Computed values

Within r²SCAN, InGa2B2Sb5 (space group R3m) is found to have an E_form of 0.20 eV per atom.

Within optB88-vdW, Ba2RhPd (space group R3m) (+1.5% strain applied along the [1-100] axis) is found to have a density of electronic states g(E) within roughly 0.2 eV on either side of the Fermi level of 0.665 states/eV per atom and an average electron speed at the Fermi level of 2.642 10⁵ m/s.